Computed values

Crystal	System	Method	Remark	min. d(H–Ir), adsorbate H to surface Ir [angstrom]	Largest adsorption-induced change in C-H bond length [angstrom]	Largest adsorption-induced change in Al-C bond length [angstrom]
AlHMe2 adsorbed on bare Ir(111)	coverage 0.98 per nm², intact	r²SCAN+rVV10	at best metastable, as a reacted form is lower in r2SCAN+rVV10	1.99	0.038	0.033